Q: What does PBEsol give for PtNi (10-10) [R-3m, no. 166] (film thickness 5.4 Å)?
A: The N(E) within ~0.2 eV of EF is 1.671 states/eV per atom, the spin polarisation near the Fermi level is -55.47 % and the maximum spin magnetic moment on a single atom is 0.872 μ_B.

Task: estimate the PET-OMat-S (machine-learned potential) result for Ti3Al8 [C2/m].
Answer: bulk modulus 103 GPa

Task: estimate the HSE03 result for hexagonal La2O3.
Answer: calculated band gap Eg 5.1 eV
When it is measured, the band gap is 6.0 eV (indirect, approximate).

Task: estimate the PET-OMAD-S (machine-learned potential) result for Cd3HgZnTe5 [P1].
Answer: bulk modulus 42 GPa